First-principles data

the reaction Ni(iPr-dad)* → Ni(CH3CH(CH3)NCHCNCH(CH3)CH3)* + H* on Si-terminated NiSi2(111), iPr-dad: 1,4-diisopropyl-1,4-diazabutadiene
functional: optB88-vdW//rev-vdW-DF2
remark: this method puts whole depositions too far uphill
reaction energy (each species adsorbed separately): 0.38 eV

amorphous HfO$_2$ with 6.7 OH per 100 Å² of surface, reaction O-H* + HfCp2Me2 → O-Hf(C5H5)Me2* + CpH (HfCp2Me2 = bis(cyclopentadienyl)dimethylhafnium) at a full inhibitor layer of aniline (bound by aniline + OH* → C6H6N* + H2O; 4.2 per nm²), less one molecule per cell,, supercell area of 1.19 nm²
functional: optB88-vdW//r2SCAN+rVV10
remark: not checked against measurements; a surface atom is drawn up, over an unknown barrier; one patch of a glass that a learned potential made
reaction energy (from the separated reactants to the adsorbed products): 0.49 eV
reaction energy (from the separated reactants to the separated products): 0.51 eV

the reaction cyclo[CH2CH2CH2CH2CHCH]* → cyclo[CH2CH2CH2CHCHCH]* + H* on Si-terminated tetragonal WSi2(112)
functional: r2SCAN+rVV10//rev-vdW-DF2
remark: not checked against measurements
reaction energy (each species adsorbed separately): -0.09 eV

reaction Rh(MeCp)* → Rh(cyclo[C(CH2)CHCHCHCH])* + H* on Rh(111)
functional: optB88-vdW//rev-vdW-DF2
remark: this method puts whole depositions too far uphill
reaction energy (each species adsorbed separately): -0.08 eV

the reaction H2* → 2 H* on Mo(111)
functional: optB88-vdW//rev-vdW-DF2
remark: not checked against measurements
reaction energy (each species adsorbed separately): -0.91 eV

decomposition of adsorbed SiIOC(CH$_3$)(CHC(CH$_3$)(O)) to adsorbed acetylacetonate and adsorbed SiI on the silicon-terminated (011) surface of PtSi (indexed with b < a < c), acac: acetylacetonate
functional: rev-vdW-DF2
remark: not checked against measurements
reaction energy (each species adsorbed separately): 0.61 eV

reaction Ni(Me-amd)* → Ni* + Me-amd* on Ni-terminated δ-Ni2Si(100) (axes b < a < c), Me-amd: N,N'-dimethylacetamidinate
functional: optB88-vdW//rev-vdW-DF2
remark: this method puts whole depositions too far uphill
reaction energy (each species adsorbed separately): 0.05 eV

CH$_3$C(CH$_2$)(CH$_3$)N* dissociation into CH$_3$C(CH$_2$)CH$_3$* and N* on the N-terminated ε-TaN(10$\bar{1}$1) surface
functional: r2SCAN+rVV10//rev-vdW-DF2
remark: not checked against measurements
reaction energy (each species adsorbed separately): -0.48 eV

bond scission in SiH$_2$Cl* yielding SiH$_2$* + Cl* on Si-terminated TiSi(210) (axes chosen so that b < c < a)
functional: RPBE//rev-vdW-DF2
remark: not checked against measurements
reaction energy (each species adsorbed separately): -0.19 eV

AlN(0001), with NH2 on three in four of the top Al atoms and NH3 on the rest, reaction N-H* + MoO2Br2 → N-MoOBr2(OH)*, 1.00 nm² cell
functional: optB88-vdW//r2SCAN+rVV10
remark: not checked against measurements; other bonds change too; the polar slab has an unscreened field
reaction energy (from the separated reactants to the adsorbed products, with the surface annealed): -0.91 eV

clean copper (111) surface, reaction MoCl5 → MoCl4* + Cl* at a full inhibitor layer of acetic acid (bound by AcOH → C2H3O2* + ½ H2; 6.7 per nm²), less one molecule per cell,, supercell area of 1.48 nm²
functional: r2SCAN+rVV10
remark: not checked against measurements; the inhibitors move aside, over an unknown barrier
reaction energy (from the separated reactants to the adsorbed products): -2.79 eV

the reaction Ti(C2H4)CpCl2* → TiCpCl2* + C2H4* on Al-terminated Al3Ti(110)
functional: r2SCAN+rVV10//rev-vdW-DF2
remark: this method puts whole depositions too far uphill; may include the slab's own magnetism
reaction energy (each species adsorbed separately): -0.76 eV

amorphous Si$_3$N$_4$ with 4.3 NH$_2$ and 4.3 NH per 100 Å² of surface, reaction N-H* + TiI4 → N-TiI3* + HI, supercell area of 1.16 nm²
functional: optB88-vdW//r2SCAN+rVV10
remark: not checked against measurements; its edge-sharing tetrahedra may be unusually reactive; one patch of a glass that a learned potential made; other bonds change too; the slab has a lower form
reaction energy (from the separated reactants to the separated products): -0.50 eV

a-SiO$_2$ with 4.1 Si-CH$_3$ groups/nm², etch step (*O)3Si(CH3) + HF(g) + HF(g) → (*O)3SiF + CH4(g) + HF(g) (HF replacing CH3, with a second HF as the proton's relay), at the silicon atom originally bound to oxygen at 1.61, 1.64 and 1.66 Å and to carbon at 1.84 Å, with the 1.84 Å bond being cleaved, 1.45 nm² slab model
functional: HSE06-D3(BJ)//r2SCAN+rVV10 with a CCSD(T) cluster correction
remark: not checked against measurements; may include the release of crowding strain; one patch of a glass that a learned potential made; one site of one small amorphous model
reaction energy (from the separated reactants to the separated products): -1.67 eV
reaction energy (from the separated reactants to the adsorbed products, before desorption): -2.16 eV
desorption energy of both gaseous products: 0.49 eV

surface reaction NH$_2$* + O* → NH* + OH* on the Si-terminated (111) surface of C54 TiSi$_2$
functional: optB88-vdW//rev-vdW-DF2
remark: not checked against measurements
reaction energy (each species adsorbed separately): 0.57 eV

amorphous SiOCN with 11% H (modelled as Si40O40N18C10H14), reaction Si-C + H2O → Si-OH + H-C of one molecule with one Si-C bond, at one 1.98 Å bond picked for a low transition state and for a low product, with the attacked Si bonded to 2 O, 1 N and 1 C, and the leaving C to 2 H and 2 Si at angles of 97°, 109° and 140° to the bond
functional: r2SCAN on r2SCAN+rVV10 geometries
remark: the same calculation in r2SCAN+rVV10 missed its lab check on reaction energies; the glass is a bond-switching model
reaction energy (from the free gas and the empty glass, negative if favourable): -2.92 eV